HSE06 + spin-orbit coupling predicts that the indium arsenide–In₀.₆₈₇₅Al₀.₃₁₂₅As₀.₆₈₇₅Sb₀.₃₁₂₅ heterointerface, coherently strained to (001)-oriented GaSb has an electron barrier from the first layer into the second of 0.492 eV, a hole barrier from the first layer into the second of -0.139 eV, a calculated first layer's gap of 0.263 eV and a calculated second layer's gap of 0.616 eV. r2SCAN+rVV10 predicts that Cmcm ScGe2(010) on Cmce P(010) (remark: this method failed a lab check: work of separation) has a work of separation of 1.18 J/m². r2SCAN+rVV10 gives antimony trisulfide (100) (Pnma) on indium antimonide (110) (F4̄3m) a work of separation of 0.21 J/m², a shortest distance across of 2.52 Å and an interface dipole of 0.22 eV. DFT (r2SCAN) gives a film of dizirconium silicide on zinc oxide (101̄0) an interface energy of -4.09 J/m². r2SCAN+rVV10 predicts that Rh(111) on ZrSiO4(101) (zircon structure) has a spacing of 2.22 Å. r2SCAN+rVV10 with HSE06 band edges predicts that monolayer GeSe on Td-MoTe2 (remark: this method failed a lab check: a barrier's change between two contacts, against spectra) has an electron barrier of 1.484 eV and a hole barrier of 0.386 eV. dielectric-dependent PBE0 predicts that the amorphous La₀.₇Zr₀.₃O₁.₆₅/1L-WS₂ interface (remark: a learned potential made the glass; this method failed its lab check) has a calculated insulator gap of 5.465 eV. HSE06 + spin-orbit coupling predicts that the indium antimonide–InₓGa₁₋ₓSb (x = 0.25) heterointerface, coherently strained to (001)-oriented InAs₀.₃₁₂₅Sb₀.₆₈₇₅ (remark: a layer has next to no gap) has an electron barrier from the first layer into the second of -0.115 eV, a hole barrier from the first layer into the second of -0.032 eV, a calculated first layer's gap of 0.111 eV and a calculated second layer's gap of -0.036 eV. r2SCAN+rVV10 with HSE06 band edges gives the niobium carbide (100)/1L-phosphorene junction (remark: this method failed a lab check: a barrier's change between two contacts, against spectra) an electron barrier of 0.18 eV and a hole barrier of 1.337 eV. r2SCAN+rVV10 predicts that P-3m1 MgCl2(0001) on Pbcm PbO(100) has a work of separation of 0.19 J/m², a shortest distance across of 3.71 Å and an interface dipole of -0.10 eV. r2SCAN+rVV10 predicts that vanadium aluminum carbide (0001) (P6₃/mmc) on InGaAs₂(100) (P4̄m2) [zincblende (110)] has a shortest distance across of 2.36 Å and an interface dipole of 0.17 eV. hybrid DFT (HSE06) predicts that Al in place of Si at the interface of CoSi2(111) on Si(111), type B (1.95×10¹⁴ per cm²) (remark: an idealized interface; the same calculation in r2SCAN failed its lab check) has an electron barrier of 0.73 eV and a hole barrier of 0.43 eV.